compound & space group & case & method & remark & isotropic ⁶⁹Ga hyperfine coupling a [MHz] & axial ⁶⁹Ga hyperfine coupling b (A∥ = a + 2b) [MHz] \\
\hline
wurtzite GaN & P63mc & interstitial Fe, charge +3, spin 5/2, about C3v symmetry, nucleus: Ga with 4 N at 1.88 to 2.06 Å and 1 Fe at 2.54 Å, 2.54 Å from the atom with the most spin, mean of 3 alike & DD-PBE0 on HSE06 geometries & the isotropic part lacks core polarization & -6.69 & -0.58 \\